First-principles data

1. TiWCrC₃ (P3m1, no. 156), on the lattice of TiWTaC3: PBEsol (remark: without LO-TO splitting) highest-frequency Γ mode without LO–TO splitting 626 cm-1
2. TiMo₃S₂Se₆ (P3m1, no. 156): rVV10 (remark: without LO-TO splitting) highest-frequency Γ mode without LO–TO splitting 400 cm-1
3. Sr₂Ga₃Al₅ (P-4m2, no. 115): PET-MAD-S 1.6 (machine-learned potential) (remark: without LO-TO splitting) highest-frequency Γ mode without LO–TO splitting 350 cm-1
4. CsScS₂ (R-3m, no. 166): PBEsol (remark: without LO-TO splitting) highest-frequency Γ mode without LO–TO splitting 318 cm-1
5. MnNi₇ (Fm-3m, no. 225), -2.25% biaxial strain in the (001) plane: HSE06 (remark: doubtful: the cells may be in different spin or electronic states, so their differences needn't come from the stated change; without LO-TO splitting) highest-frequency Γ mode without LO–TO splitting 318 cm-1
6. MnP-type PdSi (Pnma, no. 62), -2.4% biaxial strain in the (100) plane: HSE06 (remark: without LO-TO splitting) highest-frequency Γ mode without LO–TO splitting 404 cm-1
7. Ti₂FeCoAl₈ (I4/mmm, no. 139), on the lattice of Mn2FeCoAl8: PET-OMat-S (machine-learned potential) (remark: without LO-TO splitting) highest-frequency Γ mode without LO–TO splitting 475 cm-1
8. PtNiCu₂ (I4/mmm, no. 139): EAM (force field) (remark: without LO-TO splitting) highest-frequency Γ mode without LO–TO splitting 277 cm-1
9. InGa₅PBi₅ (P3m1, no. 156): PBEsol (remark: without LO-TO splitting) highest-frequency Γ mode without LO–TO splitting 317 cm-1
10. Ba₂GaO₃Cl (P4/nmm, no. 129): MACE-MPA-0 (machine-learned potential) (remark: without LO-TO splitting) highest-frequency Γ mode without LO–TO splitting 563 cm-1
11. CuBiW2O8 (P1): HSEsol (remark: without LO-TO splitting) highest-frequency Γ mode without LO–TO splitting 936 cm-1
12. NiAg2 (I4/mmm): r2SCAN (remark: without LO-TO splitting) highest-frequency Γ mode without LO–TO splitting 210 cm-1
13. AuAl₃P₄ (P3m1, no. 156): GFN1-xTB (tight binding) (remark: without LO-TO splitting) highest-frequency Γ mode without LO–TO splitting 427 cm-1
14. Cs₂MgZnSTe₂ (Cm, no. 8): PBEsol (remark: without LO-TO splitting) highest-frequency Γ mode without LO–TO splitting 381 cm-1
15. Al₂GeTe (I-42d, no. 122), +2.25% shear strain between [100] and [001]: PBEsol (remark: without LO-TO splitting) highest-frequency Γ mode without LO–TO splitting 381 cm-1
16. SrV₂O₆ (C2/m, no. 12), +2.4% biaxial strain in the (010) plane: r2SCAN (remark: without LO-TO splitting) highest-frequency Γ mode without LO–TO splitting 948 cm-1